When Ta2CAs (P63/mmc) is calculated with DFT (PBEsol), the net magnetic moment is 0.0 μB per atom.
We ran an independent-particle absorption spectrum (r²SCAN, shifted to HSE06's gap) on CsMoAsO6 (P43) and found that its birefringence at 589 nm is 0.038, its refractive index at 589 nm is 2.35 and its calculated height of the onset of absorption above the band gap is 0.12 eV.